* Si2H2Cl4 (space group P21/c), at 6 GPa: rVV10 (remark: without LO-TO splitting) highest-frequency Γ mode without LO–TO splitting 2312 cm-1
* Sr3Sc4O9 (space group R3): SevenNet-0+D3(BJ) (machine-learned potential) (remark: without LO-TO splitting) highest-frequency Γ mode without LO–TO splitting 708 cm-1
* Ni2GeS4 (space group Fd-3m): LDA (remark: without LO-TO splitting) highest-frequency Γ mode without LO–TO splitting 359 cm-1
* Ag2CuAl2 (space group I4/mmm): HSE06 (remark: without LO-TO splitting) highest-frequency Γ mode without LO–TO splitting 281 cm-1
* Sc5Co4Ge (space group P4/mmm): r2SCAN (remark: without LO-TO splitting) highest-frequency Γ mode without LO–TO splitting 299 cm-1
* W2CrMn (space group Fm-3m): SOGGA11 (remark: without LO-TO splitting) highest-frequency Γ mode without LO–TO splitting 271 cm-1
* CaInZnSi2 (space group I-4m2): HSE06 (remark: without LO-TO splitting) highest-frequency Γ mode without LO–TO splitting 443 cm-1
* C10H6B2F4N4 (space group C2/m), at 2 GPa: r2SCAN+D3(BJ) (remark: without LO-TO splitting) highest-frequency Γ mode without LO–TO splitting 3491 cm-1
* W3Pt2Ni (space group P4/mmm): HSE03 (remark: without LO-TO splitting) highest-frequency Γ mode without LO–TO splitting 223 cm-1
* V2CrRuN4 (space group P3m1): SevenNet-0 (machine-learned potential) (remark: without LO-TO splitting) highest-frequency Γ mode without LO–TO splitting 632 cm-1
* Pb3Hg2S3Te2 (space group I-4m2): PET-MAD-S 1.6 (machine-learned potential) (remark: without LO-TO splitting) highest-frequency Γ mode without LO–TO splitting 233 cm-1
* GdSb2O4Cl (space group P4/mmm): MACE-MPA-0 (machine-learned potential) (remark: without LO-TO splitting) highest-frequency Γ mode without LO–TO splitting 527 cm-1